Calculated properties

compound & space group & system & method & result \\
\hline
KAgTe & P-6m2 & - & DFT (LDA) & electron effective mass 0.07 m_e \\
V2Co & I4/mcm & on the lattice of Ta2Co & DFT (r2SCAN) & mean distance to the nearest neighbour 2.558 Å; mean distance from the V site to its 15 nearest neighbours 2.970 Å \\